Calculated properties

RPBE//rev-vdW-DF2 run on Ru(0001) with adsorbed PF (remark: the same calculation in rev-vdW-DF2 missed its lab check) finished: formation energy w.r.t. HF(g) + PH3(g) + H2(g) = -2.05 eV